Within MGGAC, the (001) surface of SrIrO4 in C2/c (10.2 Å film) is found to have a calculated minimum direct band gap of 0.300 eV. PdNi₂ in #164 was studied in PBEsol, where its elastic stiffness constant C13 equals 133.8 GPa, its elastic stiffness constant C33 equals 366.6 GPa, its elastic stiffness constant C44 equals 73.29 GPa, its largest local magnetic moment (spin contribution) equals 0.753 μ_B, its Poisson's ratio (Voigt–Reuss–Hill average) equals 0.322 and its isotropic aggregate V_P equals 5.664 km/s.